First-principles data

orthorhombic Cu<sub>2</sub>GeS<sub>2</sub>Te(100) surface in Imm2, No. 44, t<sub>film</sub> = 3.9 Å; DFT (r2SCAN); mean distance to the closest neighbouring atom 2.246 Å; film thickness (nucleus to nucleus) 2.826 Å; shortest interatomic distance 2.183 Å
orthorhombic MgPt<sub>3</sub>O<sub>6</sub> in Cmmm, No. 65; DFT (r2SCAN); calculated largest spacing between adjacent energy levels near the Fermi level 0.539 eV; calculated HOMO-LUMO energy gap ΔE<sub>HL</sub> 0.539 eV
BiSF in Pnma, sheet, 3 layers; r2SCAN+D3(BJ); conduction-band effective mass 0.37 mₑ
MnPt3O6 in Cmmm; r2SCAN+rVV10 (remark: not the ground state); highest spin magnetic moment among all atomic sites 4.395 μB
rhombohedral CsReCl<sub>6</sub>(11-20) surface in R-3, No. 148, t<sub>film</sub> = 14.0 Å; DFT (LDA) (remark: doubtful: it includes the strain energy of another functional's geometry); surface energy σ 0.15 J/m2
orthorhombic Ti<sub>5</sub>NbAl<sub>6</sub> in Immm, No. 71; r2SCAN+SOC (remark: doubtful: it includes the strain energy of another functional's geometry); E<sub>form</sub> -0.45 eV per atom
Ca<sub>3</sub>MnGa<sub>3</sub>Ge<sub>2</sub>, (10-10) surface slab, roughly 12 angstroms thick, using the ordered phase's crystallographic axes, outermost calcium atoms replaced by magnesium; DFT (r2SCAN); density of states within about 0.2 eV of the Fermi energy 0.332 states/eV per atom; spin polarisation in the vicinity of the Fermi level -24.31 %; highest spin magnetic moment among all atomic sites 3.826 μB
Hf3TaNi2 in Fmm2, neutral Ni-on-Hf antisite (next to 7 Hf, 4 Ni and 4 Ta), 36-atom cell; MS1; density of states within about 0.4 eV of the Fermi energy 0.965 states/eV per atom
CsKPdH2 in I4mm, neutral H vacancy (5-fold site), 25-atom cell; DFT (r2SCAN); net magnetic moment of the simulation cell (spin only) 0.999 μB; highest spin magnetic moment among all atomic sites 0.181 μB
hexagonal InAu<sub>2</sub>Sb in P-6m2, No. 187; DFT (r2SCAN); a-axis length 4.349 Å; c lattice constant 5.592 Å
cubic MgIrRhAl(110) surface in F-43m, No. 216, t<sub>film</sub> = 10.7 Å; r2SCAN+SOC (remark: doubtful); density of states within about 0.2 eV of the Fermi energy 0.418 states/eV per atom
Cu3AgPb2Te6 in P1; DFT (PBEsol); D<sub>calc</sub> 6.824 g/cm3; mean distance to the closest neighbouring atom 2.616 Å; a-axis length 7.562 Å; lattice parameter b 7.566 Å; c lattice constant 7.648 Å; average nearest-neighbor distance around Cu (CN = 4) 2.538 Å